Simulation summary

Au6In2Sn in No. 12 by HISS -> DOS within ~0.2 eV of E_F 0.254 states/eV per atom
Sn6AsTe3S2 in No. 12, titanium atom occupying a tin lattice site (Ti_Sn) (site 1 of 2), substituted fraction x = 1/18 by HSE06 (remark: doubtful: it includes the strain energy of another functional's geometry) -> substitution energy -2.12 eV
PbCd2SeTe2 in Cm, (010) surface, 6.8 Å film by PBEsol -> ionization potential (IP) 5.02 eV
Mo8Ga40Ge in No. 148, neutral boron interstitial (B_i), supercell size: 49 atoms, reference: pure elements by MS1 (remark: doubtful: it includes the strain energy of another functional's geometry) -> defect formation energy 1.01 eV
A15 V3Au in Pm-3n, Cr substituting for V, 1 in 24 by SevenNet-0 (machine-learned potential) -> substitution energy 0.17 eV
LiMnCl3 in No. 148 by PBEsol -> ν_VRH 0.309, polycrystalline longitudinal sound velocity 4.451 km s⁻¹, aggregate shear-wave velocity V_S 2.338 km s⁻¹, Debye temperature from elastic wave velocities 287.9 K
Hf3SiC in No. 63, (110) face, 13.0 Å slab by HSE06 (remark: doubtful: it includes the strain energy of another functional's geometry) -> specific surface energy 2.59 J m-2
Hf3Co2Cu3 in No. 189 by r2SCAN -> V/N 15.2 Å3/atom